Computed values

At the HSE06-D3(BJ)//r2SCAN+rVV10 level, the etch step (*O)2SiCl2 + HF(g) → (*O)SiCl2F + *OH (HF breaking the Si-O back bond; once the site has reacted with 1 HCl) on amorphous SiO2 with a surface OH concentration of 4.1 × 10¹⁴ cm⁻² (Si site with initial bond lengths Si-O 1.60, 1.61 Å and Si-Cl 2.02, 2.04 Å, breaking the 1.61 Å bond, 1.45 nm² cell) (remark: one patch of a glass that a learned potential made; one site of one small amorphous model; the surface is metastable, as it has a lower form) shows a computed gap of the thin slab with its surface states (before the step) of 7.42 eV, a highest occupied level of the slab (before the step, relative to vacuum) of -8.91 eV, a lowest unoccupied level of the slab (before the step, relative to vacuum) of -1.50 eV, a computed gap of the thin slab with its surface states (at the transition state) of 7.40 eV and a computed gap of the thin slab with its surface states (with the products adsorbed) of 7.49 eV.
At the HSE06-D3(BJ)//r2SCAN+rVV10 level, the etch step (*Si)(*SiF)SiF2 + HF(g) → (*SiF)SiF3 + *SiH (HF breaking the Si-Si back bond; once the site has reacted with 1 F2) on Si(110):F (1 F per top Si) (supercell cross-section 1.25 nm²) (remark: its k-points omit Γ, so the gap may be too wide) shows a computed gap of the thin slab with its surface states (before the step) of 2.45 eV, a highest occupied level of the slab (before the step, relative to vacuum) of -7.44 eV, a lowest unoccupied level of the slab (before the step, relative to vacuum) of -4.99 eV and a computed gap of the thin slab with its surface states (with the products adsorbed) of 2.47 eV.